DFT results

Task: estimate the r2SCAN+SOC result for MoIrZn [P4mm].
Answer: average volume per atom 14.4 A^3/atom

Task: estimate the DFT (PBEsol) result for Ca2AuB [R3m].
Answer: E_f -0.15 eV atom⁻¹

Task: estimate the r2SCAN+D4 result for Cs2Ba2AsSb [P4mm] (under 1 GPa).
Answer: computed smallest valence-to-conduction band gap at the same k-point 1.424 eV

Q: What does HSE06 hybrid DFT give for full-Heusler ScPd2Sn (+2% axial strain in the [001] direction)?
A: The electronic DOS in a window of about ±0.2 eV centered on the Fermi energy is 0.362 states/eV per atom and the mean carrier speed at the Fermi energy is 6.518 10⁵ m/s.